First-principles data

When Bi2O2S (100) (#58) (5.7 Å thick film) is calculated with DFT (LDA), the conduction band minimum below the vacuum level is 4.3 eV.
We ran DFT (r2SCAN) on the (10-10) surface of CaVGe3 (P63/mmc) (5.3 Å film) and found that its E_vac − E_F is 4.1 eV.
When Zn substituting for Co in PtCoO2 (R-3m) (1 in 7) is calculated with hybrid DFT (HSE06), the energy of substitution is 0.9 eV.
When Co4Fe3Ge2 (#164) is calculated with DFT-PBEsol, the magnetic moment per atom is 1.4 Bohr magnetons per atom.
We ran DFT (r2SCAN) on the (010) surface of Ti2Nb2In (C2/m) (11.1 Å film) and found that its E_vac − E_F is 4.2 eV.
When ordered ScSbSe0.75S0.25 (#107) is calculated with DFT (r2SCAN), the mixing energy relative to ScSbS and ScSbSe in the P4/nmm structure is 4.982 meV/atom.
We ran MACE-MPA-0 (machine-learned potential) on a Pt atom occupying an Au lattice site in BiAuRb2 (#63) (1 in every 8 substituted) and found that its energy of substitution is 0.6 eV.
We ran DFT-PBEsol on IrFe2Ti (#216) and found that its N(E) within ~0.4 eV of E_F is 0.561 states/eV per atom, its DOS spin polarization near E_F is -22.25 % and its largest atomic spin magnetic moment is 2.879 μB.